## tetragonal Y<sub>2</sub>ScRh<sub>3</sub> in P4/mmm, No. 123, (101)-oriented surface, d<sub>slab</sub> = 9.4 Å
r2SCAN results
theoretical band gap: 0.00 eV

## cubic Au<sub>3</sub>Cu in Pm-3m, No. 221, point defect Ni<sub>Au</sub>, 1 out of 24
r2SCAN+rVV10 results
density of states within about 0.4 eV of the Fermi level: 0.292 states/eV per atom

## monoclinic MgIn<sub>2</sub> in C2/c, No. 15, (001)-oriented surface, d<sub>slab</sub> = 20.6 Å
r2SCAN+D3(BJ) results
work function: 3.92 eV

## cubic CsB<sub>3</sub>H<sub>3</sub> in Fm-3m, No. 225, point defect C<sub>B</sub>, 1 out of 24
MACE-MPA-0 (machine-learned potential) results
substitution energy: 0.70 eV

## tetragonal ScHfZr<sub>2</sub> in P4/mmm, No. 123, point defect Sc<sub>Hf</sub> (q = 0), supercell of 32 atoms
v2-sregTM results
density of states within about 0.4 eV of the Fermi level: 1.414 states/eV per atom

## Ge3Si13 in P1, neutral Si vacancy (site 3 of 7), 32-atom cell, Si-rich
WC results
remark: doubtful: it includes the strain energy of another functional's geometry
formation energy: 3.17 eV

## Cu2O in Pn-3m, Re substituting for Cu, 1 in 16
DD-RSH-CAM results
theoretical widest gap near the Fermi level: 1.589 eV
theoretical gap between filled and empty levels: 1.589 eV
measured: undoped Cu2O (Pn-3m): band gap = 2.2 eV (direct)

## triclinic In<sub>3</sub>Ga<sub>3</sub>P<sub>4</sub>As<sub>2</sub> in P1, No. 1
r2SCAN results
lattice constant a: 4.058 Å
lattice constant b: 8.159 Å
lattice constant c: 9.114 Å